First-principles data

- CdSn3Se4 in R-3m, neutral Se-on-Sn antisite (site 2 of 2), 32-atom cell: HISS calculated maximum gap around the Fermi energy 0.389 eV, calculated HOMO-LUMO gap 0.389 eV
- trigonal CdMgS6Zn4 in P3m1: HSE06 calculated maximum gap around the Fermi energy 2.795 eV, calculated HOMO-LUMO gap 2.795 eV